First-principles data

wurtzite GaN [P6_3mc], S-for-N substitution complexed with a Sc-for-Ga substitution (S_N–Sc_Ga), charge +1, C3v symmetry, local vibrational mode: the highest of 2, 2-fold degenerate, in a phonon gap by RPBE at r²SCAN's lattice (remark: its lab check passed, but had no case like this) -> harmonic vibrational wavenumber 392 cm⁻¹
Q³ α-cristobalite SiO2(101) surface (4.9 SiOH nm⁻²), band of the Si-O stretch of OH bonded to Si (the lower in wavenumber of 2 such; 2 modes per cell) at the reacting site after the step O-Ru(C5H5)(CO)2* + H2O → O-Ru(OH)(CO)2* + CpH (earlier: RuCpEt(CO)2 binds at O-H and loses Et as C2H6), lateral cell size 1.6 nm² by rev-vdW-DF2 (remark: such values missed their lab check in r2SCAN+rVV10; the product may have lower forms) -> ω_harm (intensity-weighted mean) 894 cm⁻¹
Ge(100)-(2×1), with one SH and one H on each dimer, and every SH on the same side of the row, band of the S-H stretch of weakly hydrogen-bonded SH bonded to Ge (the lower in wavenumber of 2 such; one mode per cell) at the reacting site after the step S-H* + Hf(NMe2)4 → S-Hf(NMe2)3* + HNMe2, 1.3 nm² cell by DFT-PBEsol (remark: the product may have lower forms) -> ω_harm 2278 cm⁻¹
otherwise H-terminated Si(110), band of the bend of SiH bonded to three Si (4 modes per cell) at the reacting site after the step SnH4(g) → SnH3* + H* (at two bonded surface atoms (bare Si and bare Si)), lateral cell size 1.3 nm² by rev-vdW-DF2 (remark: the product may have lower forms) -> ω_harm (intensity-weighted mean) 608 cm⁻¹
clean Ir(111), band of the C-H stretch of CH3 bonded to C (the lower in wavenumber of 2 such; one mode per cell) at the reacting site after the step Pt(MeCp)Me3 → Pt(MeCp)Me2* + Me*, lateral cell size 1.0 nm² by r²SCAN+rVV10 (remark: such values missed their lab check in r2SCAN+rVV10; other bonds also changed, which the equation doesn't show; the product may have lower forms) -> ω_harm 2843 cm⁻¹, Morse-corrected vibrational frequency 2714 cm⁻¹, harmonic wavenumber after deuteration (H → D) 2067 cm⁻¹
cubic Y2O3 [Ia-3], Si on Y's site next to Zr on Y's site, charge 0, C1 symmetry, local vibrational mode: the 2nd highest of 3, mainly a stretch of O-Si by DFT-r2SCAN (remark: its lab check passed, but had no case like this) -> harmonic vibrational wavenumber 754 cm⁻¹, harmonic wavenumber for ²⁸Si → ³⁰Si isotopic substitution at the Si atom of the defect 746 cm⁻¹, ω_harm (¹⁶O→¹⁸O, one O at 1.70 Å from defect Si) 733 cm⁻¹
zinc-blende GaAs, O-for-As substitution complexed with a H interstitial defect (O_As–H_i), charge 0, C3v symmetry, local vibrational mode: the 2nd highest of 4, shared by the defect's O and H, 2-fold degenerate by RPBE at r²SCAN's lattice (remark: the cell may be too small) -> harmonic vibrational frequency (64-site supercell, single k-point) 428 cm⁻¹
zinc-blende SiC, antisite C on the Si sublattice complexed with antisite C on the Si sublattice (C_Si–C_Si), 3C polytype, charge +1, Cs symmetry, local vibrational mode: the 4th highest of 5, in a phonon gap by DFT-r2SCAN (remark: its lab check passed, but had no case like this) -> harmonic vibrational wavenumber 689 cm⁻¹, ω_harm (both defect ¹²C → ¹³C) 685 cm⁻¹
bare Mo(110), band of the bend of CH bonded to two C and three Mo (mixed with the bend of CH bonded to two C, Mo and Pt; the 3rd highest in wavenumber of 4 such; 2 modes per cell) at the reacting site after the step Pt(MeCp)Me3 → Pt(MeCp)Me2* + Me*, 1.1 nm² cell by r²SCAN+rVV10 (remark: such values missed their lab check in r2SCAN+rVV10; other bonds also changed, which the equation doesn't show; the product may have lower forms) -> ω_harm (intensity-weighted mean) 985 cm⁻¹
amorphous InGaZnO4 with 6.9 OH/nm², band of the bend of NH bonded to C and Si (mixed with the antisymmetric deformation of CH3 bonded to C; the higher in wavenumber of 2 such; one mode per cell) at the reacting site before the step O-H* + O-SiH2(NHtBu)* → (O)2SiH2* + tBuNH2 (earlier: SiH2(NHtBu)2 binds at O-H and loses NHtBu as tBuNH2), lateral cell size 1.2 nm² by DFT-PBEsol (remark: such values missed their lab check in r2SCAN+rVV10; one small patch, and a learned potential made the glass) -> ω_harm 1364 cm⁻¹
β-Si3N4(0001) with 6.0 NH2/nm² and 6.0 NH/nm², band of the scissor of NH2 bonded to Si (2 modes per cell) at the reacting site after the step N-H* + RuCp2 → N-Ru(C5H5)* + CpH, lateral cell size 1.5 nm² by HSE06-D3(BJ) (remark: such values missed their lab check in r2SCAN+rVV10; the product may have lower forms) -> ω_harm (intensity-weighted mean) 1511 cm⁻¹
cubic CdTe, In-for-Cd substitution complexed with a H interstitial defect (In_Cd–H_i), charge 0, C3v symmetry, local vibrational mode: the 2nd highest of 3, a bend or wag of H across its bond to In, 2-fold degenerate by DFT-r2SCAN -> harmonic vibrational wavenumber 561 cm⁻¹, harmonic vibrational frequency (64-site supercell, single k-point) 565 cm⁻¹, harmonic frequency with the defect's H replaced by D 399 cm⁻¹
monoclinic HfO2, Si-for-Hf substitution complexed with a Zr-for-Hf substitution (Si_Hf–Zr_Hf), charge -1, C1 symmetry, local vibrational mode: the 2nd highest of 2, mainly a stretch of O-Si by RPBE at r²SCAN's lattice (remark: its lab check passed, but had no case like this; may lie within the host's longitudinal optical band) -> harmonic vibrational wavenumber 794 cm⁻¹
ZB InP, B-for-In substitution complexed with a H interstitial defect (B_In–H_i), charge +1, C3v symmetry, local vibrational mode: the highest of 10, mainly a stretch of P-H by PBEsol at r²SCAN's lattice -> harmonic vibrational frequency (64-site supercell, single k-point) 2197 cm⁻¹
wurtzite AlN, B-for-Al substitution complexed with a Ca-for-Al substitution (B_Al–Ca_Al), charge -1, Cs symmetry, local vibrational mode: the highest of 3, mainly a stretch of N-B by PBEsol at r²SCAN's lattice -> harmonic vibrational wavenumber 1095 cm⁻¹
zincite (ZnO), Li-for-Zn substitution complexed with a Si-for-Zn substitution (Li_Zn–Si_Zn), charge +1, Cs symmetry, local vibrational mode: the 2nd highest of 8 found about its light atoms, mainly a stretch of O-Si by RPBE at r²SCAN's lattice (remark: its lab check passed, but had no case like this; further local modes may be missing) -> harmonic vibrational wavenumber 818 cm⁻¹
Ru(0001), with a quarter layer of O in hcp hollows (2×2), band of the Ru-C stretch of CH bonded to two C and Ru (mixed with the antisymmetric Ru-C stretch of C bonded to two C and three Ru; one mode per cell) at the reacting site after the step RuCp2 → C10H9Ru* + H* (RuCp2 dissociates at a C-H bond of a ring), 1.0 nm² cell by r²SCAN+rVV10 (remark: such values missed their lab check in r2SCAN+rVV10; the product may have lower forms) -> ω_harm 461 cm⁻¹, harmonic wavenumber after deuteration (H → D) 447 cm⁻¹
B1 MgO, B-for-Mg substitution (B_Mg), charge +1, C3v symmetry, local vibrational mode: the highest of 3, 2-fold degenerate by PBEsol at r²SCAN's lattice (remark: its lab check passed, but had no case like this) -> harmonic vibrational wavenumber 1130 cm⁻¹
bare (100) facet of TiN, band of the rock of CH3 bonded to Si (the highest in wavenumber of 3 such; 3 modes per cell) at the reacting site after the step SiMe3Cl → SiMe3* + Cl*, lateral cell size 1.2 nm² by DFT-PBEsol (remark: such values missed their lab check in r2SCAN+rVV10; the product may have lower forms) -> ω_harm (intensity-weighted mean) 817 cm⁻¹
diamond (C), substitutional Ge impurity complexed with the C self-interstitial (Ge_C–C_i), charge -2, Cs symmetry, further mode above the host's phonon bands: the 3rd highest of 3 calculated, largest on a C with 4 C as neighbours by DFT-r2SCAN (remark: the defect has a further local mode, which wasn't calculated) -> harmonic vibrational wavenumber 1403 cm⁻¹